Computed values

- rhombohedral LuAlTe$_3$ (R3m, #160), neutral tellurium vacancy, Te-rich: HSE06+D3 E$_{form}$ 2.9 eV
- rhombohedral HgCd$_3$Ta$_4$O$_{14}$ (R$\bar{3}$m, #166), neutral oxygen vacancy, O-rich: hybrid DFT (HSE06) E$_{form}$ 2.2 eV
- rhombohedral AlGeSe (R$\bar{3}$m, #166), neutral selenium vacancy, Se-rich: r2SCAN+rVV10 E$_{form}$ 4.1 eV
- tetragonal YMoSbO$_6$ (P$\bar{4}$2$_1$m, #113), neutral molybdenum vacancy, Mo-rich: r2SCAN+U+rVV10 E$_{form}$ 9.6 eV
- tetragonal Sc$_2$Cu$_2$Ag (I4/mmm, #139), neutral copper vacancy, Cu-rich: DFT (r2SCAN) E$_{form}$ 1.0 eV
- monoclinic KBa$_3$BiTe$_2$ (Cc, #9), neutral tellurium vacancy, Te-rich: DFT (r2SCAN) E$_{form}$ 4.5 eV
- tetragonal Ru$_2$TaSn (I4/mmm, #139), neutral ruthenium vacancy, Ru-rich: DFT (r2SCAN) E$_{form}$ 1.0 eV
- orthorhombic W$_8$Mo$_5$Te$_{26}$ (Ama2, #40), neutral tellurium vacancy, Te-rich: r2SCAN+rVV10 E$_{form}$ 2.6 eV
- TaPd2Cu (P4/mmm), neutral Cu vacancy, Cu-rich: DFT (r2SCAN) E$_{form}$ 1.1 eV
- CaMg15Ge16AsN31 (P1), neutral Ge vacancy, Ge-rich: r2SCANh E$_{form}$ 0.2 eV
- Hf3NiPt2AlSnSb (Imm2), neutral Ni vacancy, Ni-rich: DFT (r2SCAN) E$_{form}$ 3.0 eV
- trigonal Li$_3$Ag$_9$Te$_2$ (P$\bar{3}$, #147), neutral lithium vacancy, Li-rich: DFT (r2SCAN) E$_{form}$ 1.6 eV
- Ba6Pt5Te16 (C2/m), neutral Ba vacancy, Ba-rich: DFT (r2SCAN) E$_{form}$ 5.2 eV
- triclinic Cs$_4$BeAl$_3$Ti$_3$O$_{12}$(AsO$_4$) (P1, #1), neutral oxygen vacancy, O-rich: DFT (r2SCAN) E$_{form}$ 2.4 eV
- rhombohedral LiTa(BO$_3$)$_2$ (R$\bar{3}$, #148), neutral oxygen vacancy, O-rich: DFT (r2SCAN) E$_{form}$ 6.3 eV
- Fe6GaAl (Cmmm), neutral Fe vacancy, Fe-rich: DFT (r2SCAN) E$_{form}$ 1.7 eV